Crystal  Space group  Method  K0 [GPa]
Ti4InMgC2  P-6m2  DFT (PBEsol)  118
Ni2AuSi  P4/mmm, No. 123  SevenNet-0 (machine-learned potential)  180
Ru3WO8  Immm, No. 71  PET-OMAD-S (machine-learned potential)  257
MoRh2Al  I4/mmm, No. 139  MACE-MPA-0 (machine-learned potential)  213